Compound & Symmetry & Functional & Cell volume per atom [Å3/atom] \\
\hline
TiCo$_{2}$As & Fm$\bar{3}$m & r2SCAN & 12.5 \\